With HSE06+D3, we obtain for a 2D sheet of GaS2 in P-1 (3 layers thick) an average nearest-neighbor distance of 2.206 Å, a thickness excluding van der Waals radii of 13.08 Å and an average layer-to-layer distance of 5.174 Å. With DFT-PBEsol, we obtain for a film with its surfaces parallel to the (101) planes of CuIrRu (thickness ~10 Å, Rh replacing the outermost Cu atoms) an average nearest-neighbor distance of 2.546 Å, a thickness excluding van der Waals radii of 9.297 Å and a substituent–host nearest-neighbor distance in the film of 2.514 Å.